Simulation summary

Compound	Space group	Method	Result
hexagonal Nb2Mn3Fe	P6_3/mmc, No. 194	DFT-r2SCAN	E_above_hull 34 meV/atom
rhombohedral In3Sn2	R-3m, No. 166	DFT-r2SCAN	E_above_hull 111 meV/atom
VRh2Al3	P4/mmm	DFT-r2SCAN	E_above_hull 53 meV/atom
monoclinic SrFeN2	P2_1/c, No. 14	DFT-r2SCAN	E_above_hull 40 meV/atom; cohesive energy 4.57 eV/atom; density of states at the Fermi level 0.22 per eV per atom; unrenormalised electronic heat capacity coefficient 2.04 mJ/(mol K²); volumetric mass density 4.88 g/cm³
orthorhombic SmGa	Cmcm, No. 63	DFT-r2SCAN	E_above_hull 0.0 meV/atom
monoclinic Tl2TeSe4	C2/m, No. 12	r2SCAN+rVV10	E_above_hull 13 meV/atom
rhombohedral LuCo3	R-3m, No. 166	DFT-r2SCAN	E_above_hull 5 meV/atom; density of states at the Fermi level 0.68 per eV per atom; unrenormalised electronic heat capacity coefficient 6.40 mJ/(mol K²)
Ca6Ge2N	P21/c	DFT-r2SCAN	E_above_hull 0.0 meV/atom; cohesive energy 3.57 eV/atom; volumetric mass density 2.83 g/cm³